First-principles data

Crystal	Symmetry	Method	Result
CaSrOTe	P4/nmm	r2SCAN	zz component of the Te electric-field-gradient tensor in its principal axis system 1.50 ×10²¹ V/m²; ηQ(Te) 0.00
InGeTe3	P-31m	r²SCAN+rVV10	zz component of the In electric-field-gradient tensor in its principal axis system -1.14 ×10²¹ V/m²; ηQ(In) 0.00; abs(CQ) for In 21.3 MHz; highest NQR transition frequency for In 3.55 MHz; zz component of the Ge electric-field-gradient tensor in its principal axis system -4.78 ×10²¹ V/m²; ηQ(Ge) 0.00